Simulation summary

* amorphous In-Ga-Zn oxide (In:Ga:Zn = 5:1:6), O atom (bonded to 1 In, 1 Ga and 2 Zn; 2.59 Å from the defect) at an O vacancy with one H 3.2 Å away (charge -1; as H on metal; the missing O was bonded to 1 In, 1 Ga and 1 Zn; the metals nearest to the vacant site are In at 1.7 Å, In at 2.0 Å, In at 2.3 Å, Zn at 2.3 Å and Zn at 3.7 Å): r²SCAN (remark: such values missed their lab check; a learned potential made the glass; the structure isn't a minimum in HSE06; metals trap two of the electrons, and in HSE06 such forms are almost never as stable as charge +1; the sign means little, as η is near 1) ¹⁷O quadrupole coupling constant (C_Q) 2.57 MHz, ηQ 0.90
* interstitial Y in amorphous Ru₈₀P₂₀, relaxation started from the biggest holes in the network, averaged over sites: r²SCAN (remark: a learned potential made the glass) Y Bader charge in the transition state for the lowest-barrier migration hop 1.62 e, Bader atomic volume of Y at the saddle point of the lowest-barrier jump 13.1 Å³, magnetic moment of Y at the saddle point of the lowest-barrier hop 0 Bohr magnetons, closest-atom distance from Y at the transition state of the lowest-barrier diffusion hop 2.66 angstrom
* Q³ α-cristobalite SiO₂(101) surface (4.9 SiOH nm⁻²), band of the Si-O stretch of OH bonded to Hf and Si (one mode per cell) at the reacting site before the step O-HfBr3* + H → O-HfBr2* + HBr (earlier: HfBr4 binds at O-H and loses Br as HBr), lateral cell size 1.6 nm²: rev-vdW-DF2 (remark: such values missed their lab check in r2SCAN+rVV10; less sure, as it couples to atoms that were held) harmonic wavenumber 795 1/cm
* amorphous 3:1:2 indium-gallium-zinc oxide, In atom (bonded to 6 O; 3.26 Å from the defect) at an O vacancy holding one H (charge -1; as H on metal; the missing O was bonded to 1 In, 1 Ga and 2 Zn; nearest metals Ga at 2.0 Å, Zn at 2.1 Å, Zn at 2.1 Å, In at 2.5 Å and Ga at 3.3 Å): LAK on r2SCAN geometries (remark: such values missed their lab check, which had only other elements; a learned potential made the glass; it may ionize in a larger cell; metals trap two of the electrons, and in HSE06 such forms are almost never as stable as charge +1) ¹¹⁵In nuclear quadrupole coupling constant (C_Q) -183 MHz